Within r²SCAN, Au1 Rh2 Ti1 (No. 123) is found to have a ΔE_f of -0.6 eV per atom.
TbAuGe (P63mc) was studied in r²SCAN, where its Tb 5d electron count per atom (filled states) equals 2.2, its occupied Tb 5d band centre relative to E_F equals -3.64 eV, its Au 5d electron count per atom (filled states) equals 9.5, its occupied Au 5d band centre relative to E_F equals -5.96 eV, its Ge 4s electron count per atom (filled states) equals 1.4 and its occupied Ge 4s band centre relative to E_F equals -9.58 eV.
Within r²SCAN, SrNi4In (F-43m) is found to have a volume-normalised absorption cross-section of a small spherical particle in water over 400–700 nm of 24 μm²/μm³ and a volume-normalised absorption cross-section of a small spherical particle in water over 700–1350 nm of 3.8 μm²/μm³.
Within r2SCAN+rVV10, Cs1 Rh1 Te2 (No. 166) is found to have an average atomic basin volume of cesium from Bader analysis of 36.4 Å3, an average atomic basin volume of rhodium from Bader analysis of 18.8 Å3 and an average atomic basin volume of tellurium from Bader analysis of 33.2 Å3.
Within r²SCAN, Ac1 Ga2 Pd1 Pt2 (No. 164) is found to have a R(450 nm) of 52 %, a R(550 nm) of 58 %, a R(633 nm) of 58 % and a R(650 nm) of 60 %.
Au1 Ga5 Sc3 (No. 189) was studied in r²SCAN (remark: metallic, and in good metals electrons carry most of the heat), where its ratio of bulk to shear moduli (K/G) equals 1.60, its longitudinal elastic wave velocity (v_l) equals 5.14 km s⁻¹, its speed of sound (transverse waves) equals 3.00 km s⁻¹, its average acoustic velocity equals 3.33 km s⁻¹, its Debye temp. equals 380 K and its minimum lattice thermal conductivity κ_min equals 0.91 W/mK.
Within r2SCAN+rVV10, Br8 H2 Np1 Tl1 (No. 2) is found to have a magnitude of m_s(Np) with SOC of 2.21 Bohr magnetons.
Ba3 Ga1 O9 Pu2 (No. 164) was studied in r²SCAN, where its magnitude of m_s(Pu) with SOC equals 2.94 Bohr magnetons and its net spin moment with SOC equals 6.66 μB per formula unit.
Within r²SCAN, ordered BaGa3.5Al0.5 (No. 115) is found to have a ΔE_f of -0.5 eV per atom.
Ag2 P1 Se4 (No. 63) was studied in r²SCAN, where its second-order elastic constant C44 equals 9.0 GPa, its second-order elastic constant C55 equals 6.5 GPa and its second-order elastic constant C66 equals 9.4 GPa.
Within r²SCAN, Bi1 Cu5 Pd6 (No. 65) is found to have a theoretical band gap of 0.0 eV.
Within r2SCAN+U, Fe1 O6 Sr2 U1 (No. 14) is found to have a ratio of bulk to shear moduli (K/G) of 2.57, a longitudinal elastic wave velocity (v_l) of 5.20 km s⁻¹, a speed of sound (transverse waves) of 2.63 km s⁻¹, an average acoustic velocity of 2.95 km s⁻¹, a Debye temp. of 364 K and a minimum lattice thermal conductivity κ_min of 1.0 W/mK.